HSE06@PBE run on WMo3Se12 (Pm) (remark: doubtful: the step to a band edge, which was taken from another method's bands, may not hold here) finished: calculated band gap = 0.83 eV
PBE+D3 run on Hg2Se3Zn (C2, monoclinic) (remark: doubtful: it includes the strain energy of another functional's geometry) finished: energy of formation = -0.32 eV/atom
PET-OMat-S (machine-learned potential) run on In3P2As (Imm2), +3% uniaxial strain along [100] finished: volume = 27.8 Å³/atom
DFT-PBE run on Ti3Ru5 (Im-3m) finished: density of states within about 0.2 eV of the Fermi level = 0.895 states/eV per atom, spin polarisation near the Fermi level = -17.03 %, largest spin moment on one atom = 0.859 μB